Calculated properties

According to HSE06, the Zn$_{\mathrm{Pt}}$ defect in monoclinic Pt$_4$Mo [C2/m] (1 in 24) has a substitution energy of -0.90 eV.